Within G0W0@r²SCAN, CsTbZnSe3 (space group Cmcm) (remark: 4f levels left out) is found to have a min. E_g^dir (G0W0, r2SCAN start) of 3.79 eV and a ΔE_g (direct minus fundamental, G0W0 from r²SCAN) of 0.00 eV.
rhombohedral Cd3O6Se (space group R3, No. 146) (start: r²SCAN) was studied in G0W0@r²SCAN, where its min. E_g^dir (G0W0, r2SCAN start) equals 2.07 eV and its ΔE_g (direct minus fundamental, G0W0 from r²SCAN) equals 0.05 eV.
Within G0W0@r²SCAN, rhombohedral Bi2Ge3Te6 (space group R3m, No. 160) (start: r²SCAN) is found to have a min. E_g^dir (G0W0, r2SCAN start) of 0.53 eV and a ΔE_g (direct minus fundamental, G0W0 from r²SCAN) of 0.02 eV. Measurements on Bi2Ge3Te6 (R-3m) find a band gap of 0.24 eV (0 K).
rhombohedral LiInSe2 (lithium indium selenide) (space group R-3m, No. 166) was studied in G0W0@r²SCAN, where its min. E_g^dir (G0W0, r2SCAN start) equals 2.27 eV and its ΔE_g (direct minus fundamental, G0W0 from r²SCAN) equals 0.31 eV. In the lab, LiInSe2 (orthorhombic, Pna21) shows a band gap of 2.86 eV (direct).
Within G0W0@r²SCAN, tetragonal GaNbO4 (gallium niobate) (space group I4_1md, No. 109) is found to have a min. E_g^dir (G0W0, r2SCAN start) of 3.67 eV and a ΔE_g (direct minus fundamental, G0W0 from r²SCAN) of 0.00 eV.
LiInS2 (space group Pna21) (start: r²SCAN) was studied in G0W0@r²SCAN, where its min. E_g^dir (G0W0, r2SCAN start) equals 3.89 eV and its ΔE_g (direct minus fundamental, G0W0 from r²SCAN) equals 0.00 eV. Measurements on it find a band gap of 3.57 eV (orthorhombic, direct).
Within G0W0@r²SCAN, KAlO2 (space group I-42d) (start: r²SCAN) is found to have a min. E_g^dir (G0W0, r2SCAN start) of 7.30 eV and a ΔE_g (direct minus fundamental, G0W0 from r²SCAN) of 0.00 eV.
Within G0W0@r²SCAN, orthorhombic CaCdCs4Se4 (space group I222, No. 23) (start: r²SCAN) is found to have a min. E_g^dir (G0W0, r2SCAN start) of 4.09 eV and a ΔE_g (direct minus fundamental, G0W0 from r²SCAN) of 0.20 eV.
Within G0W0@r²SCAN, orthorhombic BaH6PtSr (space group Aea2, No. 41) (start: r²SCAN) is found to have a min. E_g^dir (G0W0, r2SCAN start) of 2.63 eV and a ΔE_g (direct minus fundamental, G0W0 from r²SCAN) of 0.03 eV.
Rb2SnAs2 (space group Ibam) was studied in G0W0@r²SCAN, where its min. E_g^dir (G0W0, r2SCAN start) equals 2.20 eV and its ΔE_g (direct minus fundamental, G0W0 from r²SCAN) equals 0.26 eV.
Sc2O2S (space group P63/mmc) was studied in G0W0@r²SCAN, where its min. E_g^dir (G0W0, r2SCAN start) equals 4.33 eV and its ΔE_g (direct minus fundamental, G0W0 from r²SCAN) equals 0.46 eV.
Within G0W0@r²SCAN, rhombohedral F6HfRa (space group R-3, No. 148) is found to have a min. E_g^dir (G0W0, r2SCAN start) of 11.74 eV and a ΔE_g (direct minus fundamental, G0W0 from r²SCAN) of 0.00 eV.
Within G0W0@r²SCAN, K2S2O7 (space group C2/c) is found to have a min. E_g^dir (G0W0, r2SCAN start) of 9.58 eV and a ΔE_g (direct minus fundamental, G0W0 from r²SCAN) of 0.05 eV.
Within G0W0@r²SCAN, rhombohedral CsTaF6 (cesium hexafluorotantalate) (space group R-3, No. 148) is found to have a min. E_g^dir (G0W0, r2SCAN start) of 11.29 eV and a ΔE_g (direct minus fundamental, G0W0 from r²SCAN) of 0.02 eV.
Within G0W0@r²SCAN, trigonal As2CaMg2 (space group P-3m1, No. 164) is found to have a min. E_g^dir (G0W0, r2SCAN start) of 2.86 eV and a ΔE_g (direct minus fundamental, G0W0 from r²SCAN) of 0.38 eV.
SnO (space group P213) (start: r²SCAN) was studied in G0W0@r²SCAN, where its min. E_g^dir (G0W0, r2SCAN start) equals 3.23 eV and its ΔE_g (direct minus fundamental, G0W0 from r²SCAN) equals 0.05 eV. Measurements on SnO (P4/nmm) find a smallest direct gap of 2.27 eV.